DFT results

Formula; Symmetry; Case; Theory; Net moment [μB/atom]
rhombohedral Ca2Co3Au; R-3m, no. 166; (10-10) biaxial strain, ε = -1%; DFT (PBEsol); 0.59
orthorhombic OsNO2F6; Cmmm, no. 65; under 6 GPa pressure; rVV10; 0.30